According to r2SCAN meta-GGA, Ni_Al at the Σ5(310)[001] STGB in RuAl (CsCl structure) (solute coverage of 1.18 nm⁻²) (remark: not checked against measurements) has a segregation energy from the same sort of site in bulk RuAl (negative if bound) (most stable site) of -0.54 eV.